Calculated properties

[r2SCAN with a full core hole] amorphous InGaZnO4 (cooled at 270 K/ps), O atom (neighbours Zn at 1.90 Å (which has 4 O), Zn at 1.97 Å (4 O), Zn at 2.01 Å (4 O), In at 2.27 Å (6 O)), defect-free, quenched sample 3, 1 eV broadening, energy scale calibrated to ZnO's measured peak (remark: such values missed their lab check; a learned potential made the glass): O K-edge absorption threshold (taken at a cross-section of 0.25 Mb) = 532.20 eV, center of mass of the O K-edge XAS spectrum between 528 and 548 eV = 538.40 eV, energy position of peak 1 of 3 in the O K-edge X-ray absorption near-edge structure = 534.1 eV, energy of the 2nd of 3 peaks in the O K-edge XANES = 537.6 eV, energy position of peak 3 of 3 in the O K-edge absorption spectrum = 544.3 eV
[r2SCAN+rVV10] ZrCl4 adsorbed on an amorphous SiO2 surface with 2.1 –OTMS and 2.1 OH per nm², associative (non-dissociative) adsorption at 0.69 nm⁻² (remark: distant slab atoms move, so it may depend on the cell's size; one small patch, and a learned potential made the glass; the surface is metastable, as it has a lower form): deformation energy of the surface = 0.63 eV, adsorbate deformation energy = 0.96 eV, interaction energy of the strained adsorbate and surface in the distortion/interaction analysis = -2.99 eV, nonlocal dispersion contribution to the adsorption energy = -0.56 eV, adsorption-induced change in zero-point energy = 0.02 eV, largest harmonic wavenumber of the adsorbed species = 378 cm⁻¹